- H-terminated Si(100)-(2×1) with one H per dimer atom, reaction Si-H* + Co(iPr-amd)2 → Si-Co(iPr-amd)* + HiPr-amd (ligand exchange on a hydrogen-ended surface; iPr-amd = N,N'-diisopropylacetamidinato), 1.18 nm² cell: rev-vdW-DF2//r2SCAN+rVV10 (remark: not checked against measurements; a structure isn't fully relaxed) adsorption energy before reaction (negative if bound) -0.80 eV, reaction energy (from the separated reactants to the separated products) 0.38 eV, reaction energy (from the separated reactants to the separated products, at the best site found) -0.50 eV, reaction energy (from the separated reactants to the adsorbed products, before desorption) -1.01 eV
- hafnon (hafnium silicate), Ti-on-Hf substitution, charge +1, spin 1/2, about C1 symmetry, nucleus: Ti with 7 O at 1.93 to 2.23 Å, part of the defect, 2.82 Å from the atom with the most spin: r2SCAN on HSE06 geometries (remark: transition-metal guests' couplings missed their lab check; in a test radical the isotropic part was over 25% off the all-electron value) isotropic ⁴⁷Ti hyperfine coupling a 1.24 MHz, axial ⁴⁷Ti hyperfine coupling b (A∥ = a + 2b) -0.12 MHz
- a-InGaZnO₄ (cooling rate 3 K/ps), In atom (bonded to 6 O; 3.01 Å from the defect) at interstitial H (charge +1; as a hydroxyl; nearest metals Zn at 2.3 Å, Zn at 2.4 Å, Zn at 2.5 Å, Ga at 2.6 Å and In at 2.9 Å): HSE06 on r2SCAN geometries (remark: such values missed their lab check, which had only other elements; a learned potential made the glass; includes a lasting rearrangement of the glass) quadrupole coupling C_Q of ¹¹⁵In 190 MHz
- lone Fe ad-atom directly on MgO(100), with no layer in between: rev-vdW-DF2 (remark: the same calculation in r2SCAN+rVV10 missed its lab check on barriers) hopping diffusion barrier in the easiest direction 0.724 eV
- α-cristobalite SiO2(101) with 4.9 single silanols per nm², reaction O-SiH(NMe2)2* + OH → O-SiH(NMe2)(NMeCH2)* + H2O (hydrogen abstraction by a radical; following O-H* + SiH(NMe2)3 → O-SiH(NMe2)2* + HNMe2; the grafted Si is bonded to one O of the surface), 1.63 nm² cell: HSE06-D3(BJ)//r2SCAN+rVV10 with a CCSD(T) cluster correction (remark: not checked against measurements) reaction energy (from the separated reactants to the separated products) -1.07 eV, reaction energy (from the separated reactants to the adsorbed products, before desorption) -1.77 eV, desorption energy of the gaseous product 0.70 eV
- Mg-Ta co-doped m-HfO₂ (P21/c), 3.12 cat% Mg and 6.25 cat% Ta, stress-free, one quasi-random Hf29Ta2MgO64 cell: HSE06 on r2SCAN+rVV10 geometries (remark: not checked against measurements) calculated band gap (counting any defect levels) 5.2 eV
- TiO₂(001) (anatase, hydroxylated, terminal OH at 4.7 nm⁻²), N atom (in C8H24N4Ta; bonded to 2 C and Ta; one of 4 alike) of the adsorbed product of the step O-H* + Ta(NMe2)5 → O-Ta(NMe2)4* + HNMe2, coverage 0.78 per nm²: PBEsol ΔSCF on r2SCAN+rVV10 geometries (remark: its lab check passed, but had no case like this; the real surface's full reconstruction is left out; the product may have lower forms) core-level N 1s binding energy (from the vacuum level of the adsorbate-free surface, calibrated to one measured line) 403.82 eV
- AlClF₂* → AlF₂* + Cl* on the Al-terminated Ni₂Al₃(101̄1) surface: optB88-vdW//rev-vdW-DF2 (remark: the same calculation in rev-vdW-DF2 missed its lab check) activation barrier from the adsorbed reactant 0.46 eV, energy of the transition state relative to the gas-phase reactant -2.23 eV
- thermal ALD of Ir on Ir(100) from Ir(EtCp)(chd), then N2H4, doses: 10 Pa for 2 s then 100 Pa for 10 s, with 5 s purges, chd: 1,3-cyclohexadiene: a mean-field microkinetic model on optB88-vdW//rev-vdW-DF2 (worse than guessing on published processes) (remark: this model missed its lab check; the model has no sink for the precursor's carbon, so any that stays limits growth; self-limited growth) net Ir growth per cycle (400 °C) 1.5 atoms/nm²
- pristine tantalum (110) substrate, Mo atom (in C5MoO5; bonded to 5 C, and to 2 Ta of the surface) of the adsorbed product of the step Mo(CO)6 → Mo(CO)5* + CO*, coverage 0.81 per nm²: PBEsol ΔSCF on r2SCAN+rVV10 geometries (remark: not checked against measurements; the product may have lower forms; less sure for a transition metal in a compound) core-level Mo 3d5/2 binding-energy shift (relative to Mo bonded to 6 C in gaseous hexacarbonylmolybdenum, after adding the adsorbate-free surface's work function) -2.10 eV
- clean GaN(101̄0), surface N atom (bonded to 3 Ga, and to Al of the adsorbate; level with the adsorbate-free surface's top heavy atom; one of 2 alike) beside intact adsorbed AlCl3, coverage 1.01 per nm²: r2SCAN ΔSCF on r2SCAN+rVV10 geometries (remark: its lab check passed, but had no case like this; at best metastable, as a reacted form is lower) core-level N 1s binding energy (from the vacuum level of the adsorbate-free surface, calibrated to one measured line) 401.79 eV, core-level N 1s binding-energy shift (relative to the substrate's own line) 0.00 eV, initial-state part of the N 1s shift (relative to the substrate's own line) -0.14 eV, final-state (screening) part of the N 1s shift (relative to the substrate's own line) 0.14 eV
- the reaction Al(C2H5)2Cl* → Al(C2H5)2* + Cl* on Al/Cu-terminated η2-CuAl(001) (axes b < c < a): RPBE//rev-vdW-DF2 (remark: this method puts whole depositions too far uphill) reaction energy (each species adsorbed separately) 0.12 eV
- HfO₂/SiO₂ on strained Si₀.₇₅Ge₀.₂₅(001) lattice-matched in plane to Si, O atom (bonded to 2 Si at 1.67 Å with an angle of 158°; 1.3 Å from the defect's centre; 0.4 Å into the Si0.75Ge0.25 from the Si0.75Ge0.25/SiO2 interface at the channel's upper face) at a Si vacancy (charge -1; spin moment 1 μB; 1.7 Å into the Si0.75Ge0.25 from the Si0.75Ge0.25/SiO2 interface at the channel's upper face) in a stack: HSE06 ΔSCF (remark: atoms' shifts narrowly missed their lab check; one small model of the interface; the alloy is an ordered stand-in; the mean of any spin-split line; atoms move off their sites) core-level O 1s binding-energy shift (relative to the same atom without the defect) -0.43 eV
- wet-chemical oxidation of the Si-H bond in a Si(SiH₃)₂(OH)-H cluster representing silicon by aqueous ClO⁻, 3 further explicit waters, etchant at 1 mol/L, multistep oxidation: ωB97M-V/SMD//B3LYP-D4 (remark: this method missed its lab check; only the oxidant's O transfer was searched, and its Cl transfer may be much faster) Gibbs energy barrier at 25 °C (largest rise from the reactants or any minimum reached first) 70.9 kJ/mol, log10 of the Eyring rate per bond in s⁻¹ (25 °C, 1 mol/L of etchant) 0.4, log10 of the second-order Eyring rate constant per bond in L mol⁻¹ s⁻¹ (25 °C, dilute limit) 0.4
- 4H-silicon carbide in P6₃mc, Nb-on-Si substitution, 4H polytype, quasi-cubic (k) Si site, charge -1, 2 unpaired electrons, no free-carrier scattering, 1e20 defects/cm³: PBEsol (partly with r2SCAN force constants) + T-matrix and Boltzmann transport (remark: the same calculation in r2SCAN missed its lab check on dopants that give free carriers; the defect's scattering is probably a little low; leaves out scattering by the defect's spin or reorientation; rough, as its electronic state depends on the k-points; sensitive to a small gap between the defect's levels) mean phonon-defect scattering rate from the force-constant change alone (2 THz) 0.30 ns⁻¹, mean phonon-defect scattering rate from the force-constant change alone (3 THz) 1.6 ns⁻¹, mean phonon-defect scattering rate from the force-constant change alone (4 THz) 6.4 ns⁻¹, mean phonon-defect scattering rate from the force-constant change alone (6 THz) 130 ns⁻¹, mean phonon-defect scattering rate from the force-constant change alone (8 THz) 120 ns⁻¹, mean phonon-defect scattering rate from the force-constant change alone (12 THz) 79 ns⁻¹
- conversion of surface-bound Al(CH₃)₃ and MoF₅ into surface-bound Al(CH₃)₃F and MoF₄ on Mo(110): r2SCAN+rVV10//rev-vdW-DF2 (remark: the same calculation in rev-vdW-DF2 missed its lab check; only an estimate, as no saddle converged; further bonds break past the saddle) activation barrier from the separately adsorbed reactants 0.91 eV
- reaction 6 AlH3(N(CH3)3)(g) + 1/2 [ScBr3]2(g) → Al3Sc(s) + 3 AlBr(g) + 6 N(CH3)3(g) + 9 H2(g): CCSD(T) with measured sublimation enthalpies and rev-vdW-DF2's formation energy of the solid reaction enthalpy at 298 K 5.54 eV
- clean tungsten (110) surface, reaction Ni(CO)4 → Ni(CO)3* + CO* (dissociative adsorption), 1.13 nm² cell: rev-vdW-DF2//r2SCAN+rVV10 (remark: r2SCAN+rVV10 missed its lab check on barriers; a lower path may exist) activation barrier (from the adsorbed state) 0.20 eV, transition-state energy (relative to the separated reactants) -4.36 eV, reverse barrier 0.13 eV
- second transition state in the aqueous oxidation of the Si-P bond of SiH2(OH)-PH2 (a cluster model of phosphorus-doped silicon) by H2O2 with F⁻, 3 further explicit waters, etchant at 1 mol/L, its parts already together, multistep oxidation; at this point: P-O forms, Si-P breaks, O-O breaks and 2 H transfers: B3LYP-D4/C-PCM Si-P distance (bond to the leaving group) 2.487 Å, magnitude of the imaginary frequency 404 cm-1
- hydroxylated α-Al2O3(0001), with 15.3 bridging OH per nm², gain peak (mostly the O-H stretch of weakly hydrogen-bonded OH bonded to two Al; the higher in wavenumber of 2 such) in the infrared difference spectrum (after less before, reacting groups only, field normal to the surface, 20 cm-1 line width) of the step Ru(chd)(CO)3 → Ru(chd)(CO)2* + CO (chd = 1,3-cyclohexadiene), 1.4 nm² cell: r2SCAN+rVV10 (remark: not checked against measurements; the product may have lower forms) infrared intensity gained (per cell, as that of one line of the same height) 26 km/mol
- Mg on Ga's site near the interface of Si3N4 on the polar faces of GaN, 0.9 Å into the GaN from interface 1, the Ga face, (0001), of GaN against Si3N4: DFT-r2SCAN (remark: one site in one model; the same calculation in HSE06 missed its lab check) transition level above valence band of GaN (0/-1) 0.56 eV
- α-PdCl₂(110) surface, reaction PdBr* + Cl* → Pd vacancy + PdClBr(g) at a top Pd atom (originally bonded to 4 Cl), 1.55 nm² cell: r2SCAN+rVV10 (remark: not checked against measurements; another spin state is close in energy) desorption energy of the etch product 5.24 eV
- WSe₂ monolayer on a polar single-layer CuBiP₂Se₆ substrate, 2×2 on 1×1 cells, the polar layer strained to fit, as the polar layer's dipole switches from away from WSe2 to toward it: rev-vdW-DF2 (remark: not checked against measurements; sensitive to the choice of valence shells) change in energy -1.04 meV/Å²
- shorted capacitor of polar (Pca21) Hf0.5Zr0.5O2 (001) on Ti-ended TiN(111) and under Ta(110), 8 cation planes thick, ordered alloy, rock-salt TiN and bcc Ta strained to fit the film, abrupt single-domain model, polarization counted from cubic fluorite, polarized away from the top interface, at the interface that the polarization points away from: r2SCAN+rVV10 (remark: not checked against measurements; the film became distorted at an interface) distance from the film's outermost cations to the electrode's first plane 2.84 Å, buckling of the electrode's first plane 0.23 Å, Bader charge of the nearer half of the electrode 4.69 e/nm², mean Bader charge of the film's outermost O -1.36 e, greatest height of the film's O beyond its outermost cations 1.60 Å